| Formula | Case | Functional | Remark | Log10 of the defect's diffusivity in cm²/s (at 100 °C, Fermi level at the conduction band minimum, with trapping at charge -1) | Log10 of the defect's diffusivity in cm²/s (at 200 °C, Fermi level at the conduction band minimum, with trapping at charge -1) |
|---|---|---|---|---|---|
| a-In-Ga-O (In:Ga = 1:5) containing an H_i defect | 180-atom supercell, sample 1 | r²SCAN + transition-state theory | a learned potential made the glass; the activation energy is too high, to judge by measurements | -19.8 | -15.9 |